Q: What does r2SCAN give for TiCr$_2$Mn (#216)?
A: The Ti-3d N(E$_F$) per eV per Ti atom is 1.21, the Cr-3d N(E$_F$) per eV per Cr atom is 0.45 and the Mn-3d N(E$_F$) per eV per Mn atom is 0.63.

Task: estimate the r2SCAN result for HfCuGaGe (#129).
Answer: Hf-5d N(E$_F$) per eV per Hf atom 0.84, Cu-3d N(E$_F$) per eV per Cu atom 0.13, Ga-4s N(E$_F$) per eV per Ga atom 0.032, Ga-4p N(E$_F$) per eV per Ga atom 0.34, Ge-4s N(E$_F$) per eV per Ge atom 0.031 and Ge-4p N(E$_F$) per eV per Ge atom 0.17

Q: What does r2SCAN give for TaRh$_6$Pt$_2$ (#12)?
A: The Ta-5d N(E$_F$) per eV per Ta atom is 0.32, the Rh-4d N(E$_F$) per eV per Rh atom is 1.12 and the Pt-5d N(E$_F$) per eV per Pt atom is 0.78.

Task: estimate the r2SCAN result for Ni3ZnSi2 (P6/mmm).
Answer: Ni-3d N(E$_F$) per eV per Ni atom 0.61, Zn-3d N(E$_F$) per eV per Zn atom 0.003 and Si-3p N(E$_F$) per eV per Si atom 0.35

Q: What does r2SCAN give for Pd$_6$ZnSb (#123)?
A: The Pd-4d N(E$_F$) per eV per Pd atom is 0.74, the Zn-3d N(E$_F$) per eV per Zn atom is 0.010, the Sb-5s N(E$_F$) per eV per Sb atom is 0.068 and the Sb-5p N(E$_F$) per eV per Sb atom is 0.30.

Q: What does r2SCAN give for Ta$_2$NbAu (#123)?
A: The Ta-5d N(E$_F$) per eV per Ta atom is 0.95, the Nb-4d N(E$_F$) per eV per Nb atom is 0.55 and the Au-5d N(E$_F$) per eV per Au atom is 0.17.

Q: What does r2SCAN give for Ti2WFe (P4/mmm)?
A: The Ti-3d N(E$_F$) per eV per Ti atom is 0.79, the W-5d N(E$_F$) per eV per W atom is 0.94 and the Fe-3d N(E$_F$) per eV per Fe atom is 1.09.

Task: estimate the r2SCAN result for YMg$_2$Sn$_2$ (#123).
Answer: Y-4d N(E$_F$) per eV per Y atom 0.69, Sn-5s N(E$_F$) per eV per Sn atom 0.059 and Sn-5p N(E$_F$) per eV per Sn atom 0.33

Q: What does r2SCAN give for Dy5Pd2In4 (Pbam)?
A: The Dy-5d N(E$_F$) per eV per Dy atom is 0.82, the Pd-4d N(E$_F$) per eV per Pd atom is 0.12, the In-5s N(E$_F$) per eV per In atom is 0.030 and the In-5p N(E$_F$) per eV per In atom is 0.37.

Q: What does r2SCAN give for La3Au2Ga9 (Immm)?
A: The La-5d N(E$_F$) per eV per La atom is 0.66, the La-4f N(E$_F$) per eV per La atom is 0.095, the Au-5d N(E$_F$) per eV per Au atom is 0.094, the Ga-4s N(E$_F$) per eV per Ga atom is 0.060 and the Ga-4p N(E$_F$) per eV per Ga atom is 0.20.

Task: estimate the r2SCAN result for Ni3Ir (Pmmn).
Answer: Ni-3d N(E$_F$) per eV per Ni atom 1.10 and Ir-5d N(E$_F$) per eV per Ir atom 0.69

Q: What does r2SCAN give for TaPd$_6$Ga (#123)?
A: The Ta-5d N(E$_F$) per eV per Ta atom is 0.20, the Pd-4d N(E$_F$) per eV per Pd atom is 0.058, the Ga-4s N(E$_F$) per eV per Ga atom is 0.021 and the Ga-4p N(E$_F$) per eV per Ga atom is 0.28.

Q: What does r²SCAN+rVV10 give for MnGeSe3 (R-3)?
A: The Mn-3d N(E$_F$) per eV per Mn atom is 0.44, the Ge-4s N(E$_F$) per eV per Ge atom is 0.013, the Ge-4p N(E$_F$) per eV per Ge atom is 0.060 and the Se-4p N(E$_F$) per eV per Se atom is 0.48.

Q: What does r2SCAN give for ScZn$_{12}$ (#139)?
A: The Sc-3d N(E$_F$) per eV per Sc atom is 0.64 and the Zn-3d N(E$_F$) per eV per Zn atom is 0.005.

Q: What does r2SCAN give for MnNiRhZn (F-43m)?
A: The Mn-3d N(E$_F$) per eV per Mn atom is 0.38, the Ni-3d N(E$_F$) per eV per Ni atom is 0.27, the Rh-4d N(E$_F$) per eV per Rh atom is 0.37 and the Zn-3d N(E$_F$) per eV per Zn atom is 0.011.

Q: What does r2SCAN give for CaCuZn2 (Cmcm)?
A: The Ca-3d N(E$_F$) per eV per Ca atom is 0.52, the Cu-3d N(E$_F$) per eV per Cu atom is 0.066 and the Zn-3d N(E$_F$) per eV per Zn atom is 0.007.

Q: What does r2SCAN give for ScRh$_2$B$_3$ (#63)?
A: The Sc-3d N(E$_F$) per eV per Sc atom is 0.22, the Rh-4d N(E$_F$) per eV per Rh atom is 0.43 and the B-2p N(E$_F$) per eV per B atom is 0.13.

Task: estimate the r2SCAN result for La$_2$Cu$_3$Ga (#25).
Answer: La-5d N(E$_F$) per eV per La atom 0.83, La-4f N(E$_F$) per eV per La atom 0.10, Cu-3d N(E$_F$) per eV per Cu atom 0.070, Ga-4s N(E$_F$) per eV per Ga atom 0.035 and Ga-4p N(E$_F$) per eV per Ga atom 0.66

Q: What does r2SCAN give for LiCu$_2$Ge (#225)?
A: The Cu-3d N(E$_F$) per eV per Cu atom is 0.11, the Ge-4s N(E$_F$) per eV per Ge atom is 0.043 and the Ge-4p N(E$_F$) per eV per Ge atom is 0.47.

Q: What does r²SCAN+rVV10 give for Ba3Ge2Bi2 (Immm)?
A: The Ba-5d N(E$_F$) per eV per Ba atom is 0.34, the Ge-4s N(E$_F$) per eV per Ge atom is 0.027, the Ge-4p N(E$_F$) per eV per Ge atom is 0.66, the Bi-6s N(E$_F$) per eV per Bi atom is 0.022 and the Bi-6p N(E$_F$) per eV per Bi atom is 0.19.

Task: estimate the r2SCAN result for CaMg$_4$Zn$_2$ (#166).
Answer: Ca-3d N(E$_F$) per eV per Ca atom 0.77 and Zn-3d N(E$_F$) per eV per Zn atom 0.003

Q: What does r2SCAN give for YMg$_2$Au$_4$Zn (#166)?
A: The Y-4d N(E$_F$) per eV per Y atom is 1.05, the Au-5d N(E$_F$) per eV per Au atom is 0.072 and the Zn-3d N(E$_F$) per eV per Zn atom is 0.006.

Q: What does r2SCAN give for ZrIr$_6$Al$_5$ (#65)?
A: The Zr-4d N(E$_F$) per eV per Zr atom is 0.21, the Ir-5d N(E$_F$) per eV per Ir atom is 0.28 and the Al-3p N(E$_F$) per eV per Al atom is 0.10.

Q: What does r2SCAN give for YAgAl$_2$ (#166)?
A: The Y-4d N(E$_F$) per eV per Y atom is 1.11, the Ag-4d N(E$_F$) per eV per Ag atom is 0.073 and the Al-3p N(E$_F$) per eV per Al atom is 0.30.

Task: estimate the r²SCAN+U result for Fe3V5O16 (P2).
Answer: Fe-3d N(E$_F$) per eV per Fe atom 0.008, V-3d N(E$_F$) per eV per V atom 0.036 and O-2p N(E$_F$) per eV per O atom 0.004

Q: What does r2SCAN give for TiPtGa2 (Cmcm)?
A: The Ti-3d N(E$_F$) per eV per Ti atom is 1.11, the Pt-5d N(E$_F$) per eV per Pt atom is 0.17, the Ga-4s N(E$_F$) per eV per Ga atom is 0.013 and the Ga-4p N(E$_F$) per eV per Ga atom is 0.12.

Task: estimate the r2SCAN result for BaRh$_2$P$_2$ (#139).
Answer: Ba-5d N(E$_F$) per eV per Ba atom 0.67, Rh-4d N(E$_F$) per eV per Rh atom 0.70 and P-3p N(E$_F$) per eV per P atom 0.41

Task: estimate the r2SCAN result for iron distannide (#225).
Answer: Fe-3d N(E$_F$) per eV per Fe atom 0.84, Sn-5s N(E$_F$) per eV per Sn atom 0.073 and Sn-5p N(E$_F$) per eV per Sn atom 0.19

Q: What does r2SCAN give for Sc$_5$NiGa$_2$ (#55)?
A: The Sc-3d N(E$_F$) per eV per Sc atom is 0.76, the Ni-3d N(E$_F$) per eV per Ni atom is 0.44, the Ga-4s N(E$_F$) per eV per Ga atom is 0.013 and the Ga-4p N(E$_F$) per eV per Ga atom is 0.32.

Q: What does r2SCAN give for La$_3$Pd$_2$Zn$_2$Ge$_4$ (#71)?
A: The La-5d N(E$_F$) per eV per La atom is 0.71, the La-4f N(E$_F$) per eV per La atom is 0.074, the Pd-4d N(E$_F$) per eV per Pd atom is 0.19, the Zn-3d N(E$_F$) per eV per Zn atom is 0.007, the Ge-4s N(E$_F$) per eV per Ge atom is 0.010 and the Ge-4p N(E$_F$) per eV per Ge atom is 0.36.

Q: What does r²SCAN+rVV10 give for Y$_{6}$Au$_{2}$TeSe$_{3}$ (C2/m)?
A: The Y-4d N(E$_F$) per eV per Y atom is 0.61, the Au-5d N(E$_F$) per eV per Au atom is 0.080, the Te-5s N(E$_F$) per eV per Te atom is 0.003, the Te-5p N(E$_F$) per eV per Te atom is 0.079 and the Se-4p N(E$_F$) per eV per Se atom is 0.073.

Task: estimate the r2SCAN result for LaCu$_5$ (#216).
Answer: La-5d N(E$_F$) per eV per La atom 0.72, La-4f N(E$_F$) per eV per La atom 0.085 and Cu-3d N(E$_F$) per eV per Cu atom 0.10